Q: What does r2SCAN ΔSCF on r2SCAN+rVV10 geometries give for a surface C atom (bonded to 3 H and Si; level with the surface's top heavy atom; one of 4 alike) of (101)-oriented α-cristobalite SiO2 with 4.9 × 10¹⁴ surface Si-CH3 groups/cm² (remark: its lab check passed, but had no case like this)?
A: The C 1s BE (vs. E_vac, one-point calibration to experiment) is 289.29 eV.

Q: What does r2SCAN ΔSCF on r2SCAN+rVV10 geometries give for a C atom (in C2H5O; bonded to 2 H, O and C) of reacted EtOH (split into C2H5O (on Hf) and H (on O)) on bare monoclinic HfO2(001) (coverage 0.95 per nm²) (remark: its lab check passed, but had no case like this; the surface is metastable, as it has a lower form; other products may be lower)?
A: The C 1s XPS binding energy referred to the vacuum level of the surface before adsorption and calibrated to a single measured peak is 291.79 eV.

Q: What does RPBE ΔSCF on r2SCAN+rVV10 geometries give for a C atom (bonded to 2 H and 2 C, and to Ru of the surface) of intact adsorbed 3-hexyne on pristine ruthenium (0001) substrate (adsorbate coverage of 0.99 per nm²) (remark: its lab check passed, but had no case like this)?
A: The BE(C 1s) relative to the Fermi edge with single-line experimental calibration is 284.83 eV.

Task: estimate the r2SCAN ΔSCF on r2SCAN+rVV10 geometries result for a C atom (in C2H6Ga; bonded to 3 H and Ga, and to Mo of the surface) of the adsorbed product of the step GaMe3 → GaMe2* + Me* on pristine molybdenum (110) substrate (adsorbate coverage of 0.89 per nm²) (remark: its lab check passed, but had no case like this; the product may have lower forms).
Answer: BE(C 1s) relative to the Fermi edge with single-line experimental calibration 283.43 eV